First-principles data

At the PET-OMat-S+D3(BJ) (machine-learned potential) level, Cr substituting for Mo (Cr$_{Mo}$) in MoS$_4$W [P-6m2] (site fraction 1/4) shows a substitution energy of 0.7 eV.
According to SevenNet-0+D3(BJ) (machine-learned potential), C substituting for N (C$_{N}$) (next to 4 In, 1 Sc and 1 Y) in InN$_4$ScY$_2$ [P4mm] (site fraction 1/16) has a substitution energy of 2.1 eV.
At the r2SCAN+rVV10 level, C substituting for N (C$_{N}$) (next to 3 Al and 1 Ga) in AlGa$_5$N$_3$P$_3$ [P3m1] (site fraction 1/9) (remark: doubtful) shows a substitution energy of 2.2 eV.
According to optB88-vdW, Nb substituting for W (Nb$_{W}$) (next to 5 S and 1 Se) in S$_5$SeW$_3$ [Cm] (site fraction 1/9) has a substitution energy of -0.8 eV.